{"compound": "C6H6GaIO2", "space_group": "P-1", "method": "r²SCAN+D3(BJ)", "remark": "doubtful", "hole effective mass (harmonic mean over directions) [m_e]": 3.039}
{"compound": "PbZn7O8", "space_group": "P3m1", "method": "DFT-PBEsol", "hole effective mass (harmonic mean over directions) [m_e]": 2.315}
{"compound": "SnSi2O6", "space_group": "C222", "system": "at p = 5 GPa", "method": "optB88-vdW", "remark": "doubtful", "hole effective mass (harmonic mean over directions) [m_e]": 1.669}
{"compound": "CH4N2Se", "space_group": "Pmc21", "system": "shear strain of +3.6% between the [100] and [001] directions", "method": "r²SCAN+D3(BJ)", "hole effective mass (harmonic mean over directions) [m_e]": 1.119, "E(ε) − E(0) [meV atom⁻¹]": 0.060, "shearing stress (τ) [GPa]": 0.040}